Calculated properties

Compound & Symmetry & Case & Method & Remark & Result \\
\hline
InGaZnO4 & P2/m & Ag on Ga's site, Ga and Zn ordered in rows, charge +1, spin 1/2, about Cs symmetry, nucleus: O with 2 Ga at 1.89 to 1.91 Å and 1 Zn at 2.02 Å, 2.62 Å from the atom with the most spin, mean of 2 alike & r2SCAN on HSE06 geometries & - & ¹⁷O nuclear quadrupole coupling e²Qq/h 4.50 MHz; spin density integrated over the atom's Voronoi cell 0.037 electrons \\
bond cleavage in isolated InF(OH)$_2$⁻ giving InF(OH)⁻ + OH & - & - & ωB97M-V//ωB97X-D3(BJ) & not checked against measurements & energy of dissociation at 0 K 2.31 eV \\
gaseous WCl3 & - & name: tungsten trichloride & PBE0-D3(BJ)//ωB97X-D3(BJ) & the doublet is spin-contaminated, so the true gap may differ much & E$_{el}$(doublet) − E$_{el}$(quartet) 0.58 eV \\
amorphous SiO2 of low density & - & one Kr atom, at one cell's lowest site, centred 3.53 Å from the nearest atom of the undisturbed glass, closest contact Kr to O 3.54 Å & rev-vdW-DF2 on r2SCAN+rVV10 geometries & not checked against measurements; the glass is a bond-switching model & dissolution energy (referenced to the free gas, negative if favorable) -0.28 eV \\
baddeleyite-type HfO$_2$ & - & interstitial Li (Li$_{i}$), total magnetization (μB): 1 for q = 0, 0 for q = -1 & HISS & one charge is never the lowest (negative U); the host also self-traps holes; such values missed their lab check & E$_{em}$^vert (h⁺ capture, initial q = -1) 5.22 eV \\
a-Si$_3$N$_4$ slab terminated by NH$_2$ (4.3 nm⁻²) and NH (4.3 nm⁻²) & - & reaction C4H7O2* + H2 → nPrCOOH + H* at a full inhibitor layer of butanoic acid (bound by nPrCOOH + NH2* → C4H7O2* + NH3; 4.3 per nm²), 1.16 nm² supercell & r2SCAN+rVV10 & one patch of a glass that a learned potential made; the slab has a lower form & Bader partial charge on the reacting Si atom in the transition-state structure 3.13 e \\
amorphous Ta2O5 with 4.7 OH per nm² & - & reaction [C4H9S]* + MoO2Cl2 → Cl* + [C4H9S]MoO2Cl at a full inhibitor layer of butanethiol (bound by BuSH + OH* → C4H9S* + H2O; 3.1 per nm²), less one molecule per cell,, 1.27 nm² cell & r2SCAN+rVV10 & not checked against measurements; one patch of a glass that a learned potential made; the slab has a lower form & ΔE$_{TS}$ (vs. separated reactants) -0.58 eV; ΔE‡ (from the adsorbed state) 0.40 eV; adsorbed-product state energy with respect to the isolated reactants -1.12 eV; reaction energy from the separated reactants to the separated products 0.00 eV \\
Si & Fd$\bar{3}$m & Si-site Au impurity at the 30-degree Shockley partial dislocation, Burgers vector 1/6⟨112⟩, line along ⟨110⟩, glide plane (111), core structure: glide set, with its core atoms paired along the line, one defect per 15.4 Å of line & r2SCAN & this method missed its lab check & binding energy to the dislocation in charge state 0 (positive = attractive) 1.28 eV; binding energy to the dislocation in charge state -1 (positive = attractive) 1.51 eV \\
MoO$_2$Cl$_2$ on O-precovered Mo(321) (10.8 O/nm²) & - & surface cell area 1.11 nm² & rev-vdW-DF2 & the layer rearranges into a higher form than its reference, and a lower one may exist; an adsorbed state may be short-lived & shortest Mo(adsorbate)–Mo(surface) bond length 2.57 angstrom; minimum bond length from adsorbed-species chlorine to surface molybdenum 2.52 angstrom; minimum bond length from adsorbed-species oxygen to surface molybdenum 2.01 angstrom; longest intra-adsorbate Mo-Cl bond length 2.51 angstrom; longest intra-adsorbate Mo-O bond length 2.02 angstrom \\
Ru(0001) surface with a 1/4 ML p(2×2) oxygen adlayer in hcp hollow sites & - & C atom (bonded to O and Co, and to 3 Ru of the surface; one of 2 alike) of intact adsorbed CoCp(CO)2, θ = 0.99 nm⁻² & r2SCAN ΔSCF on r2SCAN+rVV10 geometries & its lab check passed, but had no case like this & C 1s BE (vs. E$_F$, one-point calibration to experiment) 285.40 eV \\
B substituting for Si at the Σ3 (112)[1-10] symmetric tilt grain boundary in fluorite CoSi2 & - & 2.89 solutes per nm² of boundary & LAK + Landauer transport & the same calculation in r2SCAN missed its lab check on pure metals' clean boundaries; may not be converged & solute contribution to the specific grain boundary resistance 0.16 fΩ m²; area-specific resistance 1.97 fΩ m²; electron reflection coefficient R (mean) 61.3 %; areal Landauer conductance 0.3118 ×10¹⁵ S/m² \\
wurtzite CoO(0001) with 5.7 bridging OH per nm² (a model of cobalt's native oxide) & - & reaction OH* + BuPO3H2 → O2P(OH)Bu* + H2O (BuPO3H2 = butylphosphonic acid), 1.40 nm² cell & r2SCAN+rVV10 & - & d(Co–O) of the new bond in the product 2.17 angstrom \\